Computed values

TaNbNi [Ima2] was studied in DFT (LDA) (remark: doubtful: it includes the strain energy of another functional's geometry), where its enthalpy of mixing ΔH_mix from the I4/mcm end members Ta2Ni and Nb2Ni equals 1.112 meV per atom.